Computed values

Ca2RhTaO6 [P2_1/c, No. 14] / DFT-r2SCAN / ΔE_hull 2 meV atom⁻¹ / cohesion energy 6.21 eV atom⁻¹ / mass density 6.52 g/cc / heat of formation with spin-orbit effects included -2.749 eV atom⁻¹
C14H11CrNO2 [P-1, No. 2] / r2SCAN+rVV10 / ΔE_hull 282 meV atom⁻¹ / cohesion energy 5.22 eV atom⁻¹ / mass density 1.67 g/cc